gas-phase BBr$_{3}$(CO) fragmentation yielding BBr$_{3}$ and CO by CCSD(T)//ωB97X-D3(BJ) (remark: not checked against measurements) => 0 K bond dissociation energy -0.01 eV